DFT results

r2SCAN+U+rVV10 gives BrCl5Mo2O2 (P21) a mass per unit volume of 3.50 g/cm3 and a formation energy with respect to competing phases of 20 meV per atom.
r2SCAN+rVV10 gives Cu5S4Y (Pnma) a mass per unit volume of 5.31 g/cm3, a formation energy with respect to competing phases of 42 meV per atom and an atomization energy per atom of 4.47 eV per atom.
r2SCAN+rVV10 predicts that GeH2MgO4 (P21) has a mass per unit volume of 4.36 g/cm3, a formation energy with respect to competing phases of 18 meV per atom and an atomization energy per atom of 4.64 eV per atom.
r2SCAN+rVV10 gives Cu2PF (P-1) a formation energy per atom of -0.85 eV per atom.